Formula; Symmetry; Case; Theory; r2SCAN+vdW average phonon linewidth-to-frequency ratio at 300 K [%]
HgZrS₂; P3̄m1; temperature: 300; Boltzmann equation in r2SCAN+rVV10; 26.2